Q: What does HSE give for triclinic Na2C2O4 (P-1, #2)?
A: The computed minimum direct energy gap is 5.49 eV and the volumetric mass density is 2.26 g/cm3.

Task: estimate the r²SCAN result for monoclinic Mg5S3Cl4 (C2/m, #12) (no spin).
Answer: computed minimum direct energy gap 4.65 eV

Task: estimate the HSE06+D3 result for BeGeF4 (P21/m).
Answer: computed minimum direct energy gap 6.85 eV, volumetric mass density 3.23 g/cm3 and E_compound − E_competing phases 41 meV atom⁻¹

Q: What does PBE+U give for Ac2NiCoO6 (R-3)?
A: The computed minimum direct energy gap is 0.99 eV.

Q: What does HSE give for monoclinic Rh2TeBr5 (C2/m, #12)?
A: The computed minimum direct energy gap is 1.70 eV.

Task: estimate the HSE result for Rb2NaInP2 (Ibam).
Answer: computed minimum direct energy gap 1.76 eV, volumetric mass density 3.50 g/cm3 and E_compound − E_competing phases -73 meV atom⁻¹

Q: What does HSE give for monoclinic RbSbSe3 (C2/m, #12)?
A: The computed minimum direct energy gap is 1.85 eV.

Q: What does PBE+U give for corundum-type Co2O3?
A: The computed minimum direct energy gap is 1.95 eV.

Task: estimate the HSE result for hexagonal K2LuTe2Cl (P6_3/mmc, #194).
Answer: computed minimum direct energy gap 3.12 eV

Q: What does HSE give for trigonal Cu2MgI4 (P-3m1, #164)?
A: The computed minimum direct energy gap is 3.26 eV.

Task: estimate the HSE result for hexagonal CuNbTe2 (P6_3mc, #186).
Answer: computed minimum direct energy gap 1.03 eV

Q: What does GGA-PBE give for Mg(OH)Cl (P63mc) (no spin)?
A: The computed minimum direct energy gap is 4.11 eV.

Task: estimate the HSE result for monoclinic AlSbI6 (C2/m, #12).
Answer: computed minimum direct energy gap 2.75 eV

Q: What does r2SCAN+U give for CoFe2O4 (Imma)?
A: The computed minimum direct energy gap is 1.54 eV.

Task: estimate the HSE06+D3 result for CsCl-type TlI.
Answer: computed minimum direct energy gap 2.48 eV, volumetric mass density 7.76 g/cm3 and E_compound − E_competing phases 8 meV atom⁻¹
Measurements on it find a density of 7.45 g/cm³ (red cubic). Measurements on TlI (Cmcm) find a band gap of 2.8 eV.

Task: estimate the HSE result for InRe3Se4Br2 (P-1).
Answer: computed minimum direct energy gap 1.90 eV